First-principles data

We ran r2SCAN+rVV10 on tetragonal lead fluoroberyllate (PbBeF₄) (I4̄2m) and found that its energy of formation is -3.1 eV/atom.

We ran r²SCAN on tetragonal BeCaC (P4/nmm) and found that its energy of formation is -0.1 eV/atom.

We ran r²SCAN on SrRh4P3 (P4/mmm) and found that its energy of formation is -1.0 eV/atom.

We ran HSE06 on CsCu2SCl (R-3m) and found that its energy of formation is -1.0 eV/atom.

When orthorhombic PtSrH₄ (Immm) is calculated with r²SCAN, the energy of formation is -0.6 eV/atom.

When trigonal lithium tetrafluoroaluminate (LiAlF₄) (P3₁21) is calculated with r2SCAN+rVV10, the energy of formation is -3.5 eV/atom.

When orthorhombic In₂RhNa (Cmcm) is calculated with r²SCAN, the energy of formation is -0.3 eV/atom.

We ran r2SCAN+rVV10 on Ca2CeO2F4 (P-3m1) and found that its energy of formation is -4.1 eV/atom.

When orthorhombic Zr₂CaN₃ (Immm) is calculated with r²SCAN, the energy of formation is -1.8 eV/atom.

When NaCl-type lanthanum arsenide is calculated with r²SCAN, the energy of formation is -1.8 eV/atom. Experiment gives it a formation enthalpy of -73 kcal/mol (NaCl structure).

When monoclinic magnesium tungsten oxide (MgWO₄) (C2/m) is calculated with r²SCAN, the energy of formation is -2.6 eV/atom. In experiments on MgWO4 (P2/c), the formation enthalpy is -345.2 kcal/mol (298 K).

When CsCl-type potassium iodide is calculated with r2SCAN+rVV10, the energy of formation is -1.7 eV/atom. When KI (Fm-3m) is measured, the formation enthalpy is -327.9 kJ/mol (298 K).